First-principles data

Calculations on substitutional lithium on the zinc site (Li_Zn) in Cd3ZnTe4 in P-43m, cubic (at the chemical potential limit most favorable to the defect) with r2SCAN+rVV10 with HSE06 band edges yield a formation energy with Fermi level in mid gap of 0.07 eV.

With r2SCAN+rVV10 with HSE06 band edges, we obtain for substitutional silicon on the aluminum site (Si_Al) in Ga2AlSb3 in I-4m2, tetragonal (at the chemical potential limit most favorable to the defect) a formation energy with Fermi level in mid gap of 0.83 eV.

With r2SCAN+rVV10 with HSE06 band edges, we obtain for an indium antisite on the rubidium site (In_Rb) in Cs2RbInP2 in Ibam, orthorhombic (at the chemical potential limit most favorable to the defect) a formation energy with Fermi level in mid gap of 0.90 eV.

With r2SCAN with HSE06 band edges, we obtain for substitutional chlorine on the selenium site (Cl_Se) in CuAuSe4 in P2_1/m, monoclinic (crystallographic site 2e at (0.65, 0.25, 0.07), synthesis conditions most favoring the defect) (remark: further charges may be stable) a formation energy with Fermi level in mid gap of 1.08 eV.

With r2SCAN with HSE06 band edges, we obtain for Al on Mg's site in MgP2O6 in C2/c (site 4c at 0.25 0.25 0, in the growth that favours it most) (remark: further charges may be stable) a formation energy with Fermi level in mid gap of 0.72 eV.

With r2SCAN with HSE06 band edges, we obtain for substitutional lithium on the calcium site (Li_Ca) in CaP4O11 in Cmce, orthorhombic (at the chemical potential limit most favorable to the defect) (remark: further charges may be stable) a formation energy with Fermi level in mid gap of -0.02 eV.

With r2SCAN with HSE06 band edges, we obtain for substitutional magnesium on the gallium site (Mg_Ga) in stannite-type CuZn2GaSe4 (at the chemical potential limit most favorable to the defect) a formation energy with Fermi level in mid gap of 0.21 eV.

Calculations on a magnesium antisite on the yttrium site (Mg_Y) in spinel Y2MgS4 in Fd-3m, cubic (at the chemical potential limit most favorable to the defect) with r2SCAN with HSE06 band edges yield a formation energy with Fermi level in mid gap of 0.72 eV.

With r2SCAN with HSE06 band edges, we obtain for a silicon antisite on the magnesium site (Si_Mg) in CaMgSi2O6 in C2/c, monoclinic (at the chemical potential limit most favorable to the defect) (remark: further charges may be stable) a formation energy with Fermi level in mid gap of -0.22 eV.

Calculations on an interstitial hydrogen atom (H_i) in Y3CuSiS7 in P6_3, hexagonal (at the chemical potential limit most favorable to the defect) with r2SCAN with HSE06 band edges (remark: further charges may be stable) yield a formation energy with Fermi level in mid gap of 1.94 eV.

With r2SCAN+rVV10 with HSE06 band edges, we obtain for a zirconium antisite on the scandium site (Zr_Sc) in Sc3In3ZrSe8 in R-3m, rhombohedral (at the chemical potential limit most favorable to the defect) a formation energy with Fermi level in mid gap of 0.25 eV.

Calculations on N on O's site in Bi12SnO20 in I23 (site 8c at 0.39 0.39 0.39, in the growth that favours it most) with r2SCAN with HSE06 band edges (remark: further charges may be stable) yield a formation energy with Fermi level in mid gap of 2.88 eV.

Calculations on a vacant oxygen site (Va_O) in Ag2WO4 in Pnnm, orthorhombic (8h position, fractional coordinates 0.19, 0.42, 0.26, at the chemical potentials of the compound's decomposition products) with r2SCAN with HSE06 band edges (remark: further charges may be stable) yield a formation energy with Fermi level in mid gap of 2.51 eV.

Calculations on an interstitial hydrogen atom (H_i) in Sr2Sn in Pnma, orthorhombic (at the chemical potential limit most favorable to the defect) with r2SCAN with HSE06 band edges (remark: further charges may be stable) yield a formation energy with Fermi level in mid gap of 0.63 eV.

With r2SCAN with HSE06 band edges, we obtain for substitutional magnesium on the aluminum site (Mg_Al) in AgCuAl2O4 in P-6m2, hexagonal (at the chemical potential limit most favorable to the defect) (remark: further charges may be stable) a formation energy with Fermi level in mid gap of 0.13 eV.

With r2SCAN+rVV10 with HSE06 band edges, we obtain for interstitial H in BiSiTe3 in R-3 (in the growth that favours it most) a formation energy with Fermi level in mid gap of 1.49 eV.

With r2SCAN+rVV10 with HSE06 band edges, we obtain for interstitial H in Mg2Al2Se5 in P-3m1 (in the growth that favours it most) a formation energy with Fermi level in mid gap of 1.24 eV.

With r2SCAN+rVV10 with HSE06 band edges, we obtain for a selenium antisite on the cadmium site (Se_Cd) in sphalerite-type CdSe (at the chemical potential limit most favorable to the defect) a formation energy with Fermi level in mid gap of 1.47 eV.

With r2SCAN with HSE06 band edges, we obtain for Ga vacancy in Ga5P3Se3 in Pmm2 (site 1a at 0 0 0, in the growth that favours it most) (remark: further charges may be stable) a formation energy with Fermi level in mid gap of 1.84 eV.

Calculations on Al on Mg's site in MgSnP2 in I-42d (in the growth that favours it most) with r2SCAN with HSE06 band edges yield a formation energy with Fermi level in mid gap of 0.25 eV.

With r2SCAN with HSE06 band edges, we obtain for substitutional oxygen on the nitrogen site (O_N) in 4H-AlN in P6_3mc, hexagonal (2b site (1/3, 2/3, 0.06), under the growth conditions most favorable for the defect) a formation energy with Fermi level in mid gap of -0.29 eV.

Calculations on interstitial H in NiAs-type MgTe in P63/mmc (in the growth that favours it most) with r2SCAN+rVV10 with HSE06 band edges yield a formation energy with Fermi level in mid gap of 1.92 eV.

With r2SCAN with HSE06 band edges, we obtain for P on Si's site in BaGeSi3O9 in P-6c2 (in the growth that favours it most) a formation energy with Fermi level in mid gap of 0.63 eV.

Calculations on a vacant strontium site (Va_Sr) in Sr2YAg5S6 in C2/m, monoclinic (at the chemical potential limit most favorable to the defect) with r2SCAN with HSE06 band edges (remark: further charges may be stable) yield a formation energy with Fermi level in mid gap of 0.30 eV.

Calculations on substitutional promethium on the potassium site (Pm_K) in tetragonal KHF2 (at the chemical potential limit most favorable to the defect) with r2SCAN with HSE06 band edges yield a formation energy with Fermi level in mid gap of 1.47 eV.

With r2SCAN with HSE06 band edges, we obtain for As on P's site in SrCa4P8 in C2/m (site 8j at 0.22 0.35 0.73, in the growth that favours it most) a formation energy with Fermi level in mid gap of 0.09 eV.

With r2SCAN+rVV10 with HSE06 band edges, we obtain for substitutional phosphorus on the silicon site (P_Si) in stannite-type Cu2CdSiTe4 (at the chemical potential limit most favorable to the defect) a formation energy with Fermi level in mid gap of 1.83 eV.

Calculations on substitutional iron on the titanium site (Fe_Ti) in tetragonal perovskite BaTiO3 (at the chemical potential limit most favorable to the defect) with r2SCAN with HSE06 band edges (remark: further charges may be stable; By its imaginary polar vibration the perfect crystal would distort at 0 K, and these numbers are for the undistorted form) yield a formation energy with Fermi level in mid gap of 0.17 eV.

With r2SCAN with HSE06 band edges, we obtain for an interstitial hydrogen atom (H_i) in SrGa2Si2O8 in P2_1/c, monoclinic (at the chemical potential limit most favorable to the defect) a formation energy with Fermi level in mid gap of 0.79 eV.

Calculations on substitutional niobium on the hafnium site (Nb_Hf) in CuScHfS4 in Imma, orthorhombic (at the chemical potential limit most favorable to the defect) with r2SCAN with HSE06 band edges yield a formation energy with Fermi level in mid gap of 0.39 eV.

Calculations on Ho on Ba's site in BaSnS3 in Pnma (in the growth that favours it most) with r2SCAN+rVV10 with HSE06 band edges (remark: further charges may be stable) yield a formation energy with Fermi level in mid gap of 0.28 eV.

With r2SCAN with HSE06 band edges, we obtain for substitutional chlorine on the oxygen site (Cl_O) in α-CuGaO2 (at the chemical potential limit most favorable to the defect) a formation energy with Fermi level in mid gap of 3.42 eV.